First-principles data

| Formula | Symmetry | System | Method | Remark | Energy of substitution [eV] |
|---|---|---|---|---|---|
| Sr2ZrSnO6 | I4/m | Ba substituting for Sr, 1 in 6 | PET-OMat-S+D3(BJ) (machine-learned potential) | - | 0.25 |
| gamma-Ge$_3$N$_4$ | Fd$\bar{3}$m | Al-on-Ge substitution (Al$_{Ge}$) (4-fold site), 1 in every 12 substituted | GGA-PBEsol | doubtful: it includes the strain energy of another functional's geometry | -0.79 |
| In$_2$Ga$_2$AlP$_5$ | Cm | Mg-on-In substitution (Mg$_{In}$) (site 1 of 2), 1 in every 6 substituted | SevenNet-0 (machine-learned potential) | - | -0.38 |
| MnFePtNi5 | Immm | Au substituting for Pt, 1 in 4 | MACE-MPA-0 (machine-learned potential) | - | 1.07 |
| cristobalite-like BPO$_4$ | - | Cd-on-B substitution (Cd$_{B}$), 1 in every 5 substituted | r²SCAN | - | 6.06 |
| ZrTi$_3$O$_8$ | Pm | Nb-on-Ti substitution (Nb$_{Ti}$) (site 3 of 3), 1 in every 6 substituted | r²SCAN | - | 1.87 |
| rock-salt ScN | Fm-3m | Zr substituting for Sc, 1 in 16 | vdW-DF-cx | doubtful: it includes the strain energy of another functional's geometry | -0.27 |
| PbAl2O4 | Ama2 | Ge substituting for Al, 1 in 12 | r2SCAN+rVV10 | - | 5.72 |
| La$_4$Se$_3$S | Pm$\bar{3}$m | Cl-on-S substitution (Cl$_{S}$), 1 in every 4 substituted | GGA-PBE | - | 0.90 |
| Ge$_5$Si | P3m1 | As-on-Si substitution (As$_{Si}$) (site 2 of 2), 1 in every 6 substituted | DFT-LDA | doubtful: it includes the strain energy of another functional's geometry | 0.46 |
| HfZr2SiO8 | I-4 | Al substituting for Si, 1 in 4 | GGA-PBEsol | - | 2.06 |
| rhombohedral WS$_2$ | - | As-on-S substitution (As$_{S}$) (site 1 of 2), 1 in every 24 substituted | r2SCAN+rVV10+SOC | doubtful: it includes the strain energy of another functional's geometry | 2.11 |
| SnSi2Ge3 | P1 | Ga substituting for Sn (site 2 of 2), 1 in 4 | GGA-PBEsol | - | -0.20 |
| GeSi$_2$C$_2$Sn | P3m1 | B-on-Ge substitution (B$_{Ge}$), 1 in every 4 substituted | WC | doubtful: it includes the strain energy of another functional's geometry | -1.15 |
| Ti$_3$CN$_2$ | P$\bar{3}$m1 | S-on-N substitution (S$_{N}$), 1 in every 8 substituted | GGA-PBEsol | doubtful: it includes the strain energy of another functional's geometry | 2.88 |
| Pd$_3$Ni$_3$GeSi$_2$ | P3 | Bi-on-Si substitution (Bi$_{Si}$) (next to 3 Ni and 6 Pd), 1 in every 6 substituted | PET-MAD-S 1.6 (machine-learned potential) | - | 2.53 |